First-principles data

[r2SCAN meta-GGA] Ni solute atom in the Σ9 (114)/[1-10] symmetric tilt GB of face-centred cubic Rh, solute on the Rh site 1.1 Å away from the interface plane, boundary area of 1.23 nm² per solute atom (remark: this method missed its lab check): dopant or impurity segregation energy, bulk Rh substitutional site as zero (negative if trapped) = -0.07 eV